Crystal	Symmetry	Functional	Result
lithium tetrachlorozincate (Li₂ZnCl₄)	Fd3̄m, #227	r2SCAN meta-GGA	theoretical minimum direct energy gap 4.95 eV
Fe2SiS4	P-42m	r2SCAN meta-GGA	E_f -0.62 eV atom⁻¹
MgTiAs2O8	Cmm2	r2SCAN meta-GGA	volumetric mass density 5.00 g/cm³; decomposition energy (negative if stable) 99 meV/atom; energy of cohesion 4.97 eV atom⁻¹
Ga₄Si	I4/m, #87	DFT (PBEsol)	volumetric mass density 5.94 g/cm³; decomposition energy (negative if stable) 128 meV/atom; Fermi-level density of states 0.39 per eV per atom